r²SCAN on HSE06 geometries predicts that Si on B's site next to a vacancy of B in h-BN in P63/mmc (at the measured lattice, charge -1, spin 1/2, about C1 symmetry, nucleus: N with 2 B at 1.39 Å, 2.61 Å from the atom with the most spin) (remark: in a test radical the isotropic part was over 25% off the all-electron value) has a ¹⁴N isotropic hyperfine coupling constant of 76.3 MHz and an axial part b of the ¹⁴N hyperfine interaction (A∥ = a_iso + 2b) of 13.9 MHz.
r²SCAN on HSE06 geometries gives a K-on-Al substitution in wurtzite aluminum nitride (charge +1, spin 3/2, about C3v symmetry, nucleus: N with 4 Al at 1.90 to 1.97 Å and 1 K at 2.92 Å, 3.19 Å from the atom with the most spin) (remark: a state with opposed spins is lower; the ground state is unsure; in a test radical the isotropic part was over 25% off the all-electron value) a ¹⁴N isotropic hyperfine coupling constant of 0.69 MHz and an axial part b of the ¹⁴N hyperfine interaction (A∥ = a_iso + 2b) of 0.10 MHz.
r²SCAN on HSE06 geometries predicts that a Sn–H defect pair (Sn_Ga–Hᵢ) in wurtzite gallium nitride in P6₃mc (charge +1, spin 1/2, about Cs symmetry, nucleus: N with 1 H at 1.03 Å and 3 Ga at 1.97 Å, 2.54 Å from the atom with the most spin) (remark: this charge is never the stable one; in a test radical the isotropic part was over 25% off the all-electron value) has a ¹⁴N isotropic hyperfine coupling constant of 110 MHz and an axial part b of the ¹⁴N hyperfine interaction (A∥ = a_iso + 2b) of 1.47 MHz.